MnSc2HfSe6 [P-31c] by r2SCAN+rVV10 → atomic volume 24 Å^3/atom
rhombohedral NbTa₂Zr₆C₂N₇ [R3̄m] by r²SCAN → atomic volume 12 Å^3/atom
MnCoAs [Pnma] by r²SCAN → theoretical band-gap energy 0.0 eV
Cu4SnTe4 [C2/m] by r2SCAN+rVV10 → atomic volume 25 Å^3/atom
monoclinic Pd₂NiF₆ [P2₁/c] by r2SCAN+U+rVV10 → theoretical smallest direct band-gap energy Eg,dir 1.78 eV
orthorhombic CoBa₄S₅ [Pnma] by r²SCAN → total magnetic moment per atom 0.0 μB per atom
tetragonal Al₃CoCr₄ [P4/mmm], double counting: fixed, bands: r2scan, kelvin: 600 by r2SCAN+DMFT at 600 K with a fixed double counting → magnetic-ion contribution to the states at the poorer edge of the DMFT gap (0 if there is no gap or a wide band sets it) 0.00 %
L10 PtCr [P4/mmm] by r²SCAN → heat of formation -0.5 eV atom⁻¹
YCoMnO5 [P4/mmm] by r2SCAN+U → volumetric mass density 4.51 g cm⁻³, energy above the convex hull of competing phases 263 meV per atom, total DOS at the Fermi energy 0.22 per eV per atom
triclinic Zr₆NS₅O₂₁F₁₅ [P1] by r²SCAN → heat of formation -2.6 eV atom⁻¹
YHf3N5 [Cm] by r²SCAN → volumetric mass density 9.51 g cm⁻³, energy above the convex hull of competing phases 37 meV per atom, E_coh per atom 7.12 eV atom⁻¹
Zn2InCrS5 [Pc] by r2SCAN+rVV10 → volumetric mass density 4.09 g cm⁻³, energy above the convex hull of competing phases 50 meV per atom, E_coh per atom 3.71 eV atom⁻¹